1. 4H-SiC (P63mc), vanadium (V, which isn't a vacancy) on Si's site next to interstitial F, in its lowest form at each charge: r2SCAN (remark: not checked against measurements) lowest eigenvalue of the elastic dipole tensor in charge state -2, with the Fermi level at the VBM (positive for lattice expansion) 16.5 eV, middle eigenvalue of the elastic dipole tensor, charge state -2, EF at the valence band maximum (positive for lattice expansion) 18.9 eV, highest elastic dipole principal value for the defect with charge -2, Fermi level at the top of the valence band (expansion positive) 26.3 eV
2. β-gallium oxide, defect pair of Ti incorporated on the Ga sublattice and Ca incorporated on the Ga sublattice (TiGa–CaGa), lowest formation energy configuration for each q: HSE06 (remark: not checked against measurements) P_min (q = 0), lowest principal value of the elastic dipole tensor Pij (P > 0 for expansion) 12.6 eV, intermediate eigenvalue of the elastic dipole tensor in charge state 0 (positive for lattice expansion) 14.8 eV, maximum eigenvalue of the elastic dipole tensor Pij for q = 0 (positive = expansive) 17.6 eV
3. cubic Y2O3 (Ia-3), S on O's site next to a vacancy of O, in the lowest form on its migration path: HSE06 (remark: a rival form or path lies close; not checked against measurements) lowest eigenvalue of the elastic dipole tensor in charge state +2, with the Fermi level at the VBM (positive for lattice expansion) 1.7 eV, middle eigenvalue of the elastic dipole tensor, charge state +2, EF at the valence band maximum (positive for lattice expansion) 11.4 eV, highest elastic dipole principal value for the defect with charge +2, Fermi level at the top of the valence band (expansion positive) 17.1 eV
4. rhombohedral LaAlO3 (R-3c), Ca on La's site next to N on O's site, in its lowest form at each charge: DD-r²SCAN (remark: rough, as the host's stress is far from linear; the supercell may bias an open shell's anisotropy; depends on the cell's size; not checked against measurements) lowest eigenvalue of the elastic dipole tensor in charge state +3, with the Fermi level at the VBM (positive for lattice expansion) 3.8 eV, middle eigenvalue of the elastic dipole tensor, charge state +3, EF at the valence band maximum (positive for lattice expansion) 10.1 eV, highest elastic dipole principal value for the defect with charge +3, Fermi level at the top of the valence band (expansion positive) 23.8 eV